Simulation summary

the reaction MoOCl4* → MoOCl3* + Cl* on Si-terminated tetragonal MoSi2(112) precovered with 6.5 Cl per nm², 1.24 nm² cell by rev-vdW-DF2 (remark: the saddle has no imaginary mode on a rigid slab; the surface itself rearranges; the layer rearranges into a higher form than its reference, and a lower one may exist; may include a further rebuilding of the surface) => Mo-Cl distance in the transition state (breaking bond) 3.18 Å, net Bader charge on the adsorbate in the transition state -2.26 e, zero-point correction to the forward barrier 0.01 eV